Computed values

Y-substituted Hf site in an a-HfO2 layer stack contacted by TiN(001) electrodes, d = 2.4 Å from the electrode's outermost plane, interface 1, 1 N + 5 O coordination, 8.6×10¹³ cm^-2 | PBEsol (remark: one site in one model; not checked against measurements) | formation energy at the electrode Fermi level, referenced to hcp Y and hcp Hf: -0.66 eV